Computed values

SrSbS$_2$Cl (C2/m, No. 12) by PET-MAD-S 1.6 (machine-learned potential) => E$_{form}$ -1.47 eV atom⁻¹
SrCa$_2$CuN (P4/mmm, No. 123) by PET-OMAD-S (machine-learned potential) => bulk modulus K 46 GPa
Co$_3$Ni (Pm-3m, No. 221), at a pressure of 4.5 GPa by HSE06 (remark: without LO-TO splitting) => maximum zone-center phonon frequency (no LO-TO splitting) 304 cm-1
HfVTi$_2$S$_8$ (P3m1, No. 156), same cell size and shape as HfZrTi$_2$S$_8$ by r²SCAN+rVV10 (remark: without LO-TO splitting) => maximum zone-center phonon frequency (no LO-TO splitting) 361 cm-1
HgIn$_2$PbCl$_4$ (C2/m, No. 12) by PBEsol => E$_{form}$ -0.83 eV atom⁻¹
HfZrCO (P4/mmm, No. 123) by LDA => density of states within about 0.2 eV of the Fermi energy 0.340 states/eV per atom, mean carrier speed at the Fermi energy 7.826 10⁵ m/s, shear modulus (VRH average) 142.6 GPa, Hill-averaged Young's modulus 361.5 GPa, elastic constant C$_{11}$ 419.2 GPa, elastic constant C$_{12}$ 249.8 GPa
Ta$_3$V$_2$CN$_4$ (P-6m2, No. 187) by PET-OMat-S (machine-learned potential) (remark: without LO-TO splitting) => maximum zone-center phonon frequency (no LO-TO splitting) 673 cm-1
MgSn$_2$Te$_3$ (P-3m1, No. 164) by PBEsol => E$_{form}$ -0.45 eV atom⁻¹
ZrNiZnAl (P-3m1, No. 164) by HSE12s+SOC => density of states within about 0.2 eV of the Fermi energy 0.374 states/eV per atom
La$_4$NiPt$_3$Si$_4$ (C2, No. 5), at a pressure of 0.5 GPa by HSE06 => density of states within about 0.4 eV of the Fermi energy 0.509 states/eV per atom
calcium orthostannate (Pbam, No. 55), (001) in-plane biaxial strain of -1.5% by r2SCAN => E$_{strained}$ − E$_{unstrained}$ 4.982 meV atom⁻¹, average in-plane stress (tensile positive) -4.152 GPa
Cs$_2$MoF$_5$ (P4/mmm, No. 123) by PET-OMat-S (machine-learned potential) (remark: not the ground state; without LO-TO splitting) => maximum zone-center phonon frequency (no LO-TO splitting) 499 cm-1